| crystal | space group | case | theory | remark | result | lab value |
|---|---|---|---|---|---|---|
| GaZnAlO4 | R3m | Ga_Al[0], 28-atom cell, from the pure elements | SevenNet-l3i5 (machine-learned potential) | - | defect formation enthalpy ΔHf 2.4 eV | - |
| InAlPAs | R3m | (11-20) face, 6.2 Å film | GGA-PBE | - | electron affinity χ 4.7 eV | - |
| Mg2CdZnO4 | Pm | Va_O[0] (next to 3 Mg and 1 Zn), under +0.8% of biaxial strain in the (001) plane (on the ordered crystal's own axes), 32-atom cell | LDA | - | calculated maximum bandgap in the neighbourhood of the Fermi energy 1.385 eV; calculated highest occupied to lowest unoccupied eigenvalue gap 1.385 eV | - |
| wurtzite BN | - | (10-10) face, 11.1 Å film | GGA-PBE | - | electron affinity χ 2.6 eV | BN (cubic, F-43m): electron affinity = -0.3 eV |
| alpha-MoTe2 | - | sheet, 3 layers | rev-vdW-DF2 | - | ionization energy 5.0 eV | MoTe2 (P63/mmc): ionisation energy = 4.9 eV ((0001) face, photoemission) |
| GeSiO4 | Pc | - | r²SCAN | - | calculated maximum bandgap in the neighbourhood of the Fermi energy 5.401 eV; calculated highest occupied to lowest unoccupied eigenvalue gap 5.401 eV | - |
| PtAg3Cu4 | R3m | (11-20) surface, 6.8 Å film | GGA-PBEsol | - | work function φ 4.5 eV | - |
| GeSb2SeTe3 | R3m | - | rev-vdW-DF2 | doubtful: the gap is so narrow that the bands may be inverted | CBM effective mass 0.12 m_0 | - |
| Sr3Al3Si2TaO14 | P321 | Va_O[0] (next to 1 Al and 1 Ta), 46-atom cell | GGA-PBEsol | - | calculated maximum bandgap in the neighbourhood of the Fermi energy 2.284 eV; calculated highest occupied to lowest unoccupied eigenvalue gap 2.033 eV | - |
| MoC | - | (10-10) film, about 8 Å thick, with As for the outermost C | GGA-PBEsol | - | work function φ 5.0 eV | - |
| ZrTiO4 | Pmn2_1 | (1 0 0) face, 7.8 Å film | GGA-PBEsol | - | surface formation energy 0.5 J/m² | - |
| LaY | R-3m | (10-10) face, 7.4 Å film | GGA-PBE | - | mean density of states in a window of roughly ±0.2 eV centred on EF 1.978 states/eV per atom | - |